DFT results

## formation of the AlBr2(C2H4)⁺/Br⁻ ion pair in electron collisions with free AlBr3(C2H4) molecules
r²SCAN-D4//ωB97X-D3(BJ) results
remark: not checked against measurements
thermochemical threshold energy at 0 K: 7.43 eV

## electron-impact cracking of RuOF gas to RuO⁺ + F + 2e⁻
B2GP-PLYP-D3(BJ)//ωB97X-D3(BJ) results
remark: not checked against measurements; a ground state's spin is unsure; spin-contaminated
thermochemical threshold energy at 0 K: 13.10 eV

## gas-phase dissociative electron attachment e⁻ + Hf(OMe)4(NCMe) → Hf(OMe)3(NCMe)⁻ + OCH3, NCMe: acetonitrile
ωB97M-V//ωB97X-D3(BJ) results
remark: not checked against measurements
thermochemical threshold energy at 0 K: 3.72 eV

## gas-phase dissociative electron attachment e⁻ + Sn(OMe)4 → Sn(OMe)3 + OCH3⁻
PBE0-D3(BJ)//ωB97X-D3(BJ) results
remark: not checked against measurements
thermochemical threshold energy at 0 K: 1.46 eV